Relaxed structures from a DFT study of these cases:
- Fe on Ga's site with added H near the interface of Si3N4 on the polar faces of GaN
- Fe on Ga's site near the interface of Si3N4 on the polar faces of GaN

They can include metastable forms and reference structures, such as a clean host or a free molecule. Learned potentials proposed many of the starting structures, and made any amorphous part.

A periodic cell (FeGa74H22N146Si50, charge -4), relaxed in r2SCAN:
293
Lattice="11.4786 0 0 -0.4415 11.4701 0 -0.2932 -0.2245 23.9293" pbc="T T T"
H 7.225 10.293 0.012
N 10.168 1.218 0.421
N 0.042 6.63 0.515
N 9.18 4.404 0.667
N 1.691 0.428 0.807
N 6.984 1.961 0.767
N 3.833 2.711 0.826
N 0.761 3.563 0.821
N 6.136 4.97 0.761
N 3.067 5.769 0.832
N 2.172 8.85 0.813
N 10.537 9.629 0.766
N 4.301 11.085 0.768
N 8.3 7.352 0.91
N 5.266 8.069 0.878
N 7.409 10.397 0.997
Ga 8.732 2.482 1.269
Ga 10.138 7.832 1.343
Ga 9.231 10.971 1.319
Ga 0.398 1.667 1.351
Ga 5.692 3.159 1.421
Ga 10.944 4.871 1.424
Ga 4.752 6.255 1.423
Ga 1.788 7.019 1.355
Ga 0.84 10.18 1.375
Ga 6.532 0.277 1.458
Ga 3.369 0.896 1.456
Ga 2.58 4.087 1.464
Ga 7.854 5.559 1.467
Ga 3.921 9.332 1.484
Ga 6.998 8.608 1.562
N 0.355 1.741 3.316
N 8.783 2.51 3.275
N 10.964 4.828 3.338
N 1.695 7.076 3.326
N 10.107 7.842 3.293
N 0.82 10.12 3.337
N 9.216 10.936 3.284
N 6.53 0.199 3.4
N 3.477 0.947 3.393
N 5.651 3.258 3.371
N 2.571 4 3.399
N 7.874 5.553 3.38
N 4.815 6.313 3.382
N 3.92 9.363 3.393
N 7.003 8.61 3.456
Ga 1.68 0.451 3.982
Ga 10.086 1.237 3.988
Ga 7.013 1.995 3.989
Ga 3.898 2.73 4.041
Ga 0.798 3.507 4.003
Ga 9.209 4.266 4.004
Ga 6.107 5.027 4.035
Ga 3.023 5.802 3.995
Ga -0.054 6.601 4.018
Ga 8.36 7.339 4.032
Ga 2.129 8.851 3.998
Ga 10.528 9.644 3.969
Ga 7.459 10.428 4.019
Ga 5.233 8.082 4.065
Ga 4.342 11.156 4.065
N 1.689 0.47 5.928
N 10.095 1.227 5.938
N 2.156 8.85 5.923
N 10.535 9.649 5.899
N 7.007 1.985 5.951
N 3.905 2.737 5.988
N 0.814 3.522 5.95
N 9.218 4.278 5.951
N 6.121 5.032 5.973
N 3.03 5.799 5.951
N -0.06 6.59 5.954
N 8.353 7.349 5.961
N 5.235 8.094 5.994
N 7.45 10.412 5.955
N 4.337 11.159 6.004
Ga 6.562 0.201 6.619
Ga 0.377 1.735 6.616
Ga 8.775 2.486 6.609
Ga 5.676 3.241 6.613
Ga 2.578 4.021 6.611
Ga 10.985 4.804 6.607
Ga 7.896 5.565 6.589
Ga 4.789 6.302 6.61
Ga 1.712 7.085 6.594
Ga 7.017 8.626 6.591
Ga 3.892 9.367 6.618
Ga 0.823 10.138 6.575
Ga 9.234 10.901 6.63
Ga 3.427 0.957 6.651
Ga 10.12 7.908 6.654
N 7.885 5.583 8.524
N 1.726 7.075 8.537
N 7.001 8.623 8.532
N 0.91 10.126 8.45
N 9.194 10.912 8.536
N 6.534 0.194 8.577
N 3.415 0.971 8.608
N 0.39 1.773 8.569
N 8.767 2.502 8.559
N 5.666 3.243 8.565
N 2.586 4.025 8.572
N 10.998 4.811 8.561
N 4.791 6.295 8.559
N 10.13 7.943 8.56
N 3.906 9.351 8.562
Ga 9.21 4.305 9.129
Ga -0.078 6.661 9.137
Ga 8.4 7.402 9.126
Ga 5.251 8.09 9.146
Ga 10.119 1.166 9.201
Ga 7.006 1.974 9.19
Ga 3.891 2.74 9.221
Ga 0.829 3.523 9.232
Ga 6.14 5.029 9.158
Ga 3.014 5.805 9.201
Ga 2.115 8.864 9.188
Ga 7.487 10.398 9.175
Ga 4.301 11.15 9.171
Ga 1.591 0.369 9.288
Fe 10.693 9.916 9.497
H -0.437 11.272 10.027
N 9.193 4.349 11.068
N 6.143 5.005 11.114
N -0.064 6.645 11.075
N 8.345 7.383 11.057
N 5.249 8.062 11.093
N 4.287 11.104 11.126
N 10.05 1.278 11.163
N 6.988 1.966 11.173
N 3.907 2.778 11.197
N 0.83 3.538 11.246
N 3.004 5.815 11.157
N 2.128 8.854 11.183
N 7.442 10.401 11.159
N 1.764 0.462 11.37
Ga 10.96 4.878 11.637
N 10.536 9.732 11.593
Ga 6.498 0.148 11.713
Ga 8.766 2.572 11.707
Ga 7.874 5.636 11.71
Ga 4.797 6.267 11.7
Ga 10.087 7.918 11.741
Ga 7.013 8.604 11.707
Ga 3.917 9.291 11.733
Ga 3.524 0.985 11.837
Ga 5.684 3.243 11.777
Ga 1.665 7.072 11.808
Ga 9.16 10.995 11.832
Ga 0.345 1.722 11.866
Ga 2.595 4.064 11.917
Ga 0.904 10.13 12.046
H 0.153 1.595 13.414
N 6.091 -0.067 13.543
H 4.022 1.236 13.548
N 8.915 2.95 13.575
N 10.79 5.176 13.593
N 8.057 5.758 13.648
N 4.992 6.112 13.607
N 6.984 8.27 13.609
N 9.987 7.76 13.666
N 5.587 3.183 13.847
N 2.949 4.263 13.807
N 1.402 7.117 13.756
N 4.058 8.668 13.762
N 8.974 0.029 13.997
H -0.021 4.502 13.987
N 1.606 9.805 14.001
H 6.555 3.407 14.098
Si 9.138 4.564 14.084
H 4.26 9.617 14.116
Si 8.395 7.395 14.155
Si 5.492 7.611 14.193
Si 4.564 4.645 14.338
Si -0.219 6.809 14.268
H 0.434 2.655 14.445
Si 5.461 1.288 14.482
Si 2.39 8.321 14.49
H 9.289 10.978 14.476
Si 6.922 11.194 14.641
Si 8.773 1.71 14.728
N 0.552 3.373 15.173
N 7.167 1.386 15.269
Si 2.176 3.885 15.266
Si 0.902 10.582 15.264
N 1.509 0.793 15.505
N 10.674 10.622 15.68
N 9.203 4.332 15.76
N 4.613 0.401 15.92
N 10.064 1.831 15.924
N 3.364 2.71 15.851
N 5.69 7.632 15.914
N 8.462 7.844 15.872
N 6.568 10.163 15.94
N -0.38 6.77 16.029
N 4.709 4.814 16.081
Si 10.604 3.447 16.172
N 2.801 8.021 16.191
Si -0.126 0.793 16.257
Si 3.008 1.148 16.286
H 9.07 5.134 16.36
N 1.956 5.232 16.408
Si 7.032 8.58 16.438
Si 9.809 7.574 16.895
Si 4.376 7.908 16.909
N 1.294 10.03 16.92
Si 5.249 10.844 16.917
H 6.384 2.001 17.007
Si 4.542 3.318 16.962
Si 3.458 5.373 17.197
Si 0.503 5.734 17.155
Si -0.362 10.194 17.3
N 11.07 4.196 17.614
Si 2.512 9.149 17.606
N 4.25 9.548 17.556
N 5.697 2.331 17.697
H 6.818 6.037 17.83
N 2.575 1.341 17.931
N 10.311 8.905 17.941
N -0.155 0.312 17.988
N 9.402 6.429 18.095
N 4.073 6.673 18.104
N 6.857 0.105 18.17
N 3.511 3.981 18.192
N 7.088 8.752 18.155
H 2.013 0.611 18.341
H 8.751 2.13 18.588
N 0.611 6.729 18.591
Si 7.929 5.984 18.792
Si 2.673 2.722 18.928
Si 7.372 10.347 18.875
Si 10.057 3.875 19.044
Si 5.921 1.264 19.134
N 9.627 2.196 19.102
N 8.351 4.416 19.327
N 2.109 8.831 19.339
Si 10.363 0.683 19.403
Si 10.572 6.502 19.376
N 8.98 10.662 19.493
Si 10.111 9.289 19.641
Si 6.505 8.116 19.72
Si 4.282 6.261 19.823
N 4.978 -0.07 19.939
N 1.296 3.022 19.944
Si 1.611 7.251 19.941
N 3.807 2.293 20.118
N 10.925 4.962 20.07
N 5.43 4.889 20.154
N 7.5 6.849 20.244
N 2.573 5.844 20.269
N 9.901 7.764 20.315
N 4.899 7.908 20.273
N 6.639 9.745 20.313
N 6.397 2.465 20.35
Si 7.116 4.026 20.433
N 2.146 0.306 20.499
Si 1.121 4.637 20.61
N -0.026 9.882 20.592
Si 1.72 10.052 20.58
Si 4.895 3.357 20.749
Si 3.777 0.732 20.789
Si 4.783 9.734 20.798
Si 1.128 1.59 21.034
N 10.995 0.933 21.089
H -0.383 10.706 21.095
N 0.711 7.351 21.542
Si 8.698 7.361 21.471
H 0.175 8.218 21.512
N 3.141 9.869 21.665
Si 7.262 10.096 21.914
N 8.365 0.279 22.128
N 7.364 4.289 22.161
N 0.772 4.816 22.309
N 9.547 6.015 22.344
N 8.201 8.741 22.299
N 4.519 3.626 22.402
N 5.527 10.146 22.39
H 7.579 0.817 22.517
N 4.08 0.932 22.46
Si 9.831 1.228 22.511
N 1.678 2.297 22.511
N 10.123 3.022 22.497
H 5.499 6.094 22.55
Si -0.159 6.23 22.651
Si 8.971 4.38 22.834
Si 3.425 2.398 23.043
Si 0.374 3.337 23.037
Si 5.791 4.703 22.952
Si 4.051 10.823 22.962
H 1.936 8.624 23.721
H 10.18 9.401 23.673
H 7.944 7.274 23.83
H 5.013 7.891 23.788

A periodic cell (FeGa74H22N146Si50, charge -4), relaxed in r2SCAN:
293
Lattice="11.4786 0 0 -0.4415 11.4701 0 -0.2932 -0.2245 23.9293" pbc="T T T"
H 7.206 10.308 0.01
N 10.163 1.217 0.427
N 0.04 6.628 0.51
N 9.175 4.399 0.661
N 1.687 0.424 0.806
N 6.975 1.958 0.77
N 3.827 2.708 0.824
N 0.76 3.557 0.816
N 6.128 4.966 0.759
N 3.062 5.766 0.831
N 2.164 8.85 0.811
N 10.529 9.627 0.766
N 4.296 11.083 0.768
N 8.289 7.349 0.904
N 5.252 8.069 0.877
N 7.4 10.398 0.996
Ga 0.392 1.663 1.348
Ga 8.727 2.474 1.269
Ga 1.785 7.019 1.349
Ga 10.13 7.827 1.332
Ga 9.222 10.971 1.317
Ga 5.684 3.155 1.42
Ga 10.939 4.862 1.412
Ga 4.747 6.252 1.419
Ga 0.831 10.178 1.372
Ga 6.524 0.276 1.464
Ga 3.362 0.894 1.457
Ga 2.575 4.083 1.461
Ga 7.848 5.551 1.455
Ga 6.986 8.61 1.55
Ga 3.909 9.333 1.488
N 0.349 1.73 3.317
N 8.772 2.499 3.279
N 10.955 4.81 3.327
N 1.694 7.078 3.324
N 10.095 7.829 3.288
N 0.808 10.114 3.336
N 9.205 10.928 3.285
N 6.52 0.192 3.408
N 3.465 0.94 3.397
N 5.639 3.248 3.372
N 2.565 3.995 3.397
N 7.861 5.535 3.368
N 4.807 6.309 3.381
N 6.986 8.61 3.447
N 3.904 9.361 3.4
Ga 1.669 0.44 3.99
Ga 10.079 1.229 3.986
Ga 7.005 1.989 3.993
Ga 3.887 2.721 4.043
Ga 0.793 3.496 3.995
Ga 9.2 4.254 3.997
Ga 6.094 5.017 4.028
Ga 3.016 5.798 3.991
Ga -0.054 6.581 3.984
Ga 8.332 7.324 3.995
Ga 2.113 8.852 4.01
Ga 10.518 9.636 3.958
Ga 7.452 10.423 4.021
Ga 5.219 8.08 4.063
Ga 4.332 11.152 4.073
N 1.673 0.448 5.939
N 10.092 1.211 5.937
N 0.813 3.509 5.942
N 9.21 4.262 5.949
N -0.054 6.554 5.919
N 8.308 7.319 5.924
N 2.13 8.859 5.943
N 10.515 9.616 5.896
N 7 1.975 5.958
N 3.89 2.725 5.993
N 6.101 5.018 5.969
N 3.02 5.797 5.95
N 5.218 8.094 5.995
N 7.449 10.406 5.963
N 4.327 11.156 6.015
Ga 10.089 7.837 6.504
Ga 6.554 0.192 6.627
Ga 0.372 1.728 6.616
Ga 8.772 2.466 6.613
Ga 5.663 3.227 6.613
Ga 2.571 4.017 6.611
Ga 10.98 4.777 6.593
Ga 7.875 5.537 6.571
Ga 4.779 6.298 6.607
Ga 1.704 7.085 6.59
Ga 7.002 8.622 6.581
Ga 3.874 9.366 6.627
Ga 0.783 10.13 6.623
Ga 9.237 10.889 6.642
Ga 3.407 0.947 6.664
N 10.056 7.717 8.417
N 7.864 5.55 8.51
N 1.718 7.084 8.536
N 6.993 8.627 8.525
N 0.8 10.118 8.515
N 6.541 0.181 8.587
N 3.383 0.957 8.624
N 0.391 1.791 8.562
N 8.774 2.481 8.565
N 5.657 3.227 8.566
N 2.587 4.032 8.573
N 10.994 4.79 8.551
N 4.789 6.3 8.557
N 3.873 9.356 8.571
N 9.251 10.892 8.553
H 10.324 8.69 8.744
Ga 9.206 4.285 9.126
Ga -0.042 6.589 9.136
Ga 8.307 7.344 9.121
Ga 5.23 8.104 9.144
Ga 10.152 1.154 9.226
Ga 7.008 1.968 9.194
Ga 3.88 2.732 9.225
Ga 0.837 3.522 9.238
Ga 6.119 5.013 9.159
Ga 3.016 5.813 9.201
Ga 2.064 8.891 9.217
Ga 7.519 10.401 9.183
Ga 4.292 11.153 9.181
Ga 1.544 0.374 9.328
Fe 10.729 10.19 9.818
N 8.364 7.413 11.04
N 9.196 4.383 11.061
N 6.153 5.027 11.112
N -0.056 6.666 11.061
N 5.264 8.079 11.089
N 4.29 11.125 11.133
N 10.057 1.34 11.175
N 6.991 1.986 11.175
N 3.92 2.803 11.195
N 3.011 5.835 11.156
N 2.15 8.874 11.204
N 7.451 10.426 11.166
N 0.837 3.562 11.251
N 1.763 0.497 11.399
Ga 10.964 4.897 11.642
Ga 6.5 0.167 11.716
Ga 8.76 2.612 11.71
Ga 7.883 5.664 11.712
Ga 4.805 6.286 11.7
Ga 10.117 7.977 11.716
Ga 7.024 8.63 11.705
Ga 3.938 9.31 11.739
N 10.586 9.816 11.683
Ga 5.692 3.265 11.784
Ga 1.677 7.094 11.809
Ga 9.161 11.065 11.837
Ga 3.529 1.017 11.857
Ga 0.348 1.749 11.888
Ga 2.606 4.082 11.92
Ga 0.966 10.174 12.095
H 0.138 1.624 13.432
N 6.103 -0.061 13.546
H 4.056 1.274 13.579
N 8.914 2.976 13.578
N 10.799 5.196 13.592
N 8.07 5.782 13.646
N 5.004 6.133 13.605
N 10.002 7.781 13.643
N 7 8.29 13.603
N 5.61 3.217 13.842
N 2.965 4.281 13.807
N 1.414 7.134 13.752
N 4.078 8.684 13.764
N 8.987 0.046 13.985
H -0.012 4.522 13.989
N 1.642 9.82 14.017
H 6.577 3.442 14.092
Si 9.146 4.587 14.088
Si 8.413 7.42 14.148
H 4.276 9.632 14.12
Si 5.51 7.628 14.192
Si 4.582 4.663 14.337
Si -0.209 6.831 14.261
H 0.446 2.672 14.44
Si 5.468 1.297 14.483
Si 2.412 8.329 14.495
H 9.305 10.998 14.461
Si 6.934 11.206 14.639
Si 8.782 1.729 14.724
N 0.566 3.392 15.168
N 7.18 1.398 15.265
Si 2.191 3.898 15.264
Si 0.92 10.594 15.27
N 1.521 0.806 15.503
N 10.69 10.63 15.675
N 3.378 2.722 15.849
N 9.217 4.351 15.761
N 4.626 0.408 15.928
N 10.078 1.845 15.915
N 5.708 7.644 15.913
N 8.48 7.864 15.864
N 6.585 10.176 15.94
N -0.369 6.786 16.022
N 4.722 4.827 16.081
Si 10.618 3.46 16.168
N 2.818 8.027 16.193
Si -0.115 0.803 16.25
Si 3.022 1.159 16.285
H 9.091 5.15 16.368
N 1.969 5.244 16.407
Si 7.048 8.594 16.437
Si 9.822 7.587 16.893
Si 4.393 7.916 16.911
N 1.308 10.039 16.923
Si 5.261 10.854 16.92
H 6.397 2.012 17.007
Si 4.556 3.33 16.96
Si 3.47 5.383 17.197
Si 0.514 5.746 17.15
Si -0.351 10.204 17.298
N 11.082 4.208 17.61
Si 2.526 9.157 17.608
N 4.265 9.554 17.558
N 5.709 2.342 17.697
H 6.829 6.044 17.823
N 2.583 1.353 17.927
N 10.323 8.915 17.939
N -0.147 0.323 17.979
N 9.411 6.439 18.088
N 4.088 6.681 18.105
N 6.867 0.114 18.172
N 3.523 3.991 18.189
N 7.101 8.761 18.154
H 2.022 0.622 18.337
H 8.755 2.142 18.581
N 0.62 6.738 18.587
Si 7.939 5.992 18.786
Si 2.685 2.731 18.924
Si 7.382 10.356 18.877
Si 10.065 3.884 19.039
Si 5.929 1.272 19.134
N 9.634 2.205 19.089
N 8.359 4.426 19.324
N 2.121 8.836 19.337
Si 10.371 0.694 19.394
Si 10.581 6.51 19.373
N 8.99 10.671 19.488
Si 10.12 9.297 19.64
Si 6.514 8.123 19.718
Si 4.292 6.268 19.824
N 4.988 -0.065 19.938
N 1.308 3.03 19.939
Si 1.619 7.257 19.939
N 3.819 2.296 20.112
N 10.934 4.97 20.065
N 5.437 4.894 20.155
N 7.508 6.854 20.238
N 6.407 2.473 20.35
N 2.582 5.851 20.266
N 9.907 7.771 20.312
N 4.908 7.915 20.274
N 6.648 9.751 20.312
Si 7.122 4.036 20.429
N 2.156 0.311 20.491
Si 1.129 4.643 20.608
N -0.017 9.887 20.591
Si 1.729 10.057 20.578
Si 4.903 3.361 20.748
Si 3.786 0.736 20.787
Si 4.791 9.739 20.797
Si 1.136 1.594 21.023
N 11.004 0.941 21.072
H -0.372 10.716 21.088
N 0.717 7.352 21.538
Si 8.705 7.364 21.468
H 0.182 8.22 21.51
N 3.147 9.872 21.664
Si 7.269 10.098 21.915
N 8.373 0.279 22.125
N 7.365 4.295 22.159
N 0.775 4.816 22.306
N 9.551 6.015 22.338
N 8.205 8.741 22.299
N 4.52 3.628 22.4
N 5.533 10.149 22.39
H 7.587 0.822 22.506
N 4.085 0.934 22.459
Si 9.845 1.221 22.51
N 1.683 2.298 22.504
N 10.126 3.021 22.493
H 5.498 6.097 22.551
Si -0.156 6.23 22.646
Si 8.973 4.379 22.828
Si 5.79 4.704 22.95
Si 3.425 2.398 23.04
Si 0.375 3.333 23.03
Si 4.054 10.824 22.961
H 1.932 8.627 23.719
H 10.173 9.403 23.672
H 7.933 7.271 23.824
H 4.992 7.892 23.786

A periodic cell (FeGa74H22N146Si50, charge -3, net moment 1 μB), relaxed in r2SCAN:
293
Lattice="11.4786 0 0 -0.4415 11.4701 0 -0.2932 -0.2245 23.9293" pbc="T T T"
H 7.246 10.371 0.042
N 0.018 6.621 0.536
N 10.048 1.267 0.662
N 9.163 4.398 0.695
N 6.944 1.978 0.821
N 3.81 2.714 0.825
N 0.754 3.55 0.826
N 6.112 4.978 0.765
N 2.139 8.86 0.829
N 10.497 9.653 0.806
N 4.278 11.092 0.778
N 1.653 0.444 0.864
N 3.04 5.774 0.857
N 8.281 7.356 0.919
N 5.237 8.076 0.886
N 7.383 10.41 1.04
Ga 8.687 2.494 1.323
Ga 10.114 7.844 1.341
Ga 0.343 1.672 1.388
Ga 5.652 3.176 1.428
Ga 10.934 4.853 1.414
Ga 4.732 6.259 1.416
Ga 1.764 7.026 1.363
Ga 0.807 10.192 1.391
Ga 9.191 10.992 1.397
Ga 6.498 0.286 1.471
Ga 3.342 0.906 1.46
Ga 2.554 4.081 1.459
Ga 7.833 5.56 1.46
Ga 3.892 9.341 1.49
Ga 6.974 8.616 1.552
N 8.746 2.525 3.33
N 10.946 4.832 3.336
N 1.675 7.085 3.339
N 10.089 7.846 3.3
N 6.502 0.206 3.417
N 3.455 0.954 3.405
N 0.335 1.75 3.361
N 5.622 3.27 3.385
N 2.55 4.005 3.403
N 7.855 5.558 3.38
N 4.796 6.319 3.383
N 3.895 9.368 3.403
N 0.796 10.123 3.359
N 9.189 10.932 3.351
N 6.979 8.611 3.453
Ga 1.659 0.455 3.997
Ga 10.062 1.25 4.01
Ga 6.979 2.004 4
Ga 3.873 2.736 4.047
Ga 0.783 3.515 4.011
Ga 9.189 4.28 4.01
Ga 6.086 5.037 4.034
Ga 3.005 5.806 3.989
Ga -0.072 6.604 4.019
Ga 8.337 7.344 4.022
Ga 2.106 8.859 4.014
Ga 10.513 9.645 3.994
Ga 7.421 10.426 4.024
Ga 5.211 8.087 4.062
Ga 4.316 11.161 4.073
N 1.67 0.467 5.949
N 3.014 5.804 5.948
N 2.134 8.86 5.941
N 10.517 9.658 5.925
N 10.074 1.241 5.953
N 6.985 1.991 5.959
N 3.884 2.742 5.992
N 0.796 3.529 5.957
N 9.203 4.291 5.953
N 6.106 5.038 5.972
N -0.076 6.594 5.955
N 8.335 7.356 5.952
N 5.215 8.096 5.99
N 7.412 10.413 5.951
N 4.313 11.162 6.01
Ga 6.535 0.206 6.624
Ga 0.362 1.74 6.624
Ga 8.754 2.498 6.615
Ga 5.656 3.249 6.615
Ga 2.562 4.028 6.614
Ga 10.97 4.81 6.612
Ga 7.879 5.574 6.586
Ga 4.773 6.305 6.61
Ga 1.699 7.09 6.6
Ga 10.1 7.906 6.645
Ga 6.996 8.628 6.589
Ga 3.878 9.368 6.627
Ga 0.807 10.142 6.62
Ga 9.189 10.916 6.613
Ga 3.409 0.962 6.659
N 7.878 5.592 8.516
N 1.725 7.075 8.537
N 6.994 8.621 8.524
N 0.959 10.119 8.502
N 9.09 10.966 8.495
N 6.499 0.205 8.575
N 3.407 0.979 8.607
N 0.382 1.772 8.571
N 8.752 2.522 8.556
N 5.657 3.249 8.561
N 2.578 4.027 8.568
N 10.991 4.819 8.557
N 4.786 6.291 8.554
N 10.121 7.948 8.551
N 3.921 9.345 8.561
Ga 9.203 4.316 9.131
Ga -0.076 6.665 9.141
Ga 8.387 7.402 9.127
Ga 5.252 8.083 9.149
Ga 10.101 1.168 9.195
Ga 6.995 1.98 9.186
Ga 3.883 2.744 9.222
Ga 0.822 3.526 9.233
Ga 6.136 5.03 9.159
Ga 3.01 5.803 9.203
Ga 2.139 8.854 9.216
Ga 7.434 10.405 9.171
Ga 4.279 11.149 9.178
Ga 1.597 0.372 9.301
Fe 10.611 9.888 9.387
H -0.528 11.245 9.942
N 9.197 4.355 11.06
N 6.15 5.001 11.11
N -0.053 6.644 11.071
N 8.36 7.388 11.052
N 5.261 8.056 11.089
N 4.287 11.099 11.126
N 10.049 1.279 11.151
N 6.987 1.965 11.16
N 3.905 2.774 11.188
N 0.832 3.538 11.239
N 3.012 5.812 11.153
N 2.155 8.841 11.189
N 7.446 10.399 11.15
N 1.757 0.453 11.339
Ga 10.964 4.879 11.642
N 10.576 9.734 11.576
Ga 6.501 0.148 11.709
Ga 8.767 2.575 11.696
Ga 7.882 5.64 11.715
Ga 4.805 6.263 11.702
Ga 10.109 7.924 11.749
Ga 7.022 8.602 11.709
Ga 3.521 0.979 11.846
Ga 5.682 3.236 11.771
Ga 1.676 7.067 11.816
Ga 3.935 9.285 11.751
Ga 9.179 10.988 11.821
Ga 0.346 1.718 11.855
Ga 2.6 4.063 11.919
Ga 0.919 10.113 12.033
H 0.175 1.585 13.399
N 6.104 -0.061 13.537
H 3.972 1.194 13.487
N 8.914 2.951 13.555
N 10.802 5.172 13.589
N 8.072 5.759 13.645
N 5.018 6.102 13.6
N 7.003 8.27 13.604
N 10.004 7.759 13.663
N 5.593 3.153 13.842
N 2.963 4.266 13.8
N 1.417 7.109 13.754
N 4.084 8.658 13.755
N 8.997 0.012 13.959
H -0.01 4.498 13.988
N 1.652 9.8 13.979
H 6.565 3.379 14.081
Si 9.148 4.56 14.082
H 4.281 9.602 14.124
Si 8.412 7.396 14.16
Si 5.516 7.602 14.195
Si 4.578 4.64 14.336
Si -0.204 6.806 14.272
H 0.466 2.659 14.441
H 9.314 10.967 14.448
Si 5.518 1.29 14.502
Si 2.413 8.312 14.488
Si 6.948 11.176 14.626
Si 8.802 1.702 14.7
N 0.577 3.378 15.166
Si 0.938 10.573 15.239
N 7.205 1.373 15.257
Si 2.197 3.892 15.268
N 1.541 0.787 15.469
N 10.705 10.605 15.625
N 3.394 2.719 15.839
N 9.217 4.319 15.754
N 4.643 0.417 15.9
N 10.099 1.825 15.871
N 5.709 7.633 15.912
N 8.478 7.839 15.872
N 6.592 10.161 15.934
N -0.363 6.765 16.027
N 4.737 4.818 16.07
Si -0.101 0.778 16.208
Si 10.626 3.439 16.166
N 2.822 8.011 16.186
Si 3.027 1.156 16.266
H 9.084 5.12 16.357
N 1.981 5.233 16.411
Si 7.05 8.577 16.446
Si 9.826 7.568 16.898
Si 4.395 7.913 16.91
N 1.31 10.02 16.897
Si 5.274 10.85 16.917
H 6.426 2.006 17.024
Si 4.576 3.323 16.956
Si 3.487 5.378 17.194
Si 0.523 5.731 17.158
Si -0.354 10.186 17.261
N 4.259 9.558 17.541
N 11.089 4.201 17.603
Si 2.523 9.149 17.603
N 5.727 2.337 17.699
H 6.83 6.033 17.831
N -0.144 0.309 17.917
N 2.59 1.35 17.907
N 10.33 8.902 17.928
N 9.414 6.424 18.095
N 4.1 6.676 18.106
N 6.86 0.102 18.173
N 3.555 3.988 18.185
N 7.092 8.754 18.16
H 2.028 0.622 18.32
H 8.734 2.158 18.469
N 0.624 6.725 18.598
Si 7.94 5.983 18.794
Si 2.722 2.725 18.913
Si 7.388 10.351 18.884
N 9.609 2.203 18.984
Si 10.061 3.873 19.025
Si 5.925 1.266 19.148
Si 10.374 0.713 19.323
N 8.365 4.424 19.342
N 2.124 8.829 19.339
Si 10.582 6.494 19.381
N 9 10.673 19.452
Si 10.127 9.298 19.633
Si 6.523 8.117 19.727
Si 4.299 6.263 19.83
N 1.376 3.051 19.935
Si 1.621 7.253 19.949
N 5.011 -0.094 19.961
N 3.881 2.26 20.072
N 10.941 4.947 20.067
N 5.447 4.885 20.171
N 7.512 6.845 20.246
N 2.591 5.856 20.28
N 9.912 7.766 20.316
N 4.916 7.91 20.28
N 6.673 9.739 20.334
N 6.431 2.459 20.368
Si 7.136 4.024 20.445
N 2.184 0.306 20.473
Si 1.146 4.638 20.613
N -0.017 9.893 20.592
Si 1.729 10.057 20.576
Si 3.804 0.716 20.787
Si 4.921 3.346 20.753
Si 4.803 9.722 20.815
N 11.033 0.993 20.909
Si 1.143 1.594 20.972
H -0.363 10.771 21.019
Si 8.711 7.341 21.474
H 0.169 8.207 21.53
N 0.71 7.342 21.564
N 3.147 9.86 21.678
Si 7.286 10.066 21.948
N 8.429 0.205 22.207
N 7.364 4.283 22.182
N 0.774 4.792 22.319
N 8.202 8.693 22.338
H 7.64 0.815 22.446
N 4.512 3.618 22.402
N 9.553 5.984 22.35
N 5.537 10.126 22.415
N 4.089 0.929 22.464
N 1.679 2.275 22.489
N 10.128 2.971 22.547
Si 9.96 1.101 22.605
H 5.492 6.098 22.559
Si -0.163 6.201 22.65
Si 8.978 4.335 22.846
Si 5.783 4.701 22.946
Si 3.409 2.387 23.032
Si 0.361 3.293 23.027
Si 4.055 10.817 22.962
H 1.903 8.637 23.737
H 10.124 9.454 23.715
H 7.936 7.293 23.837
H 4.983 7.906 23.796
